Task: estimate the r2SCAN+rVV10 result for Ac4ThP5 (I4/m).
Answer: bare conduction-electron plasma energy E_p 2.81 eV, lowest bare plasma energy over all polarisations 2.75 eV, lowest plasmon energy ħω_pl 0.96 eV, above-plasmon transparency window width 0.44 eV, solar absorptance at zero transmittance 68 % and T_vis of a 10 nm film 48 %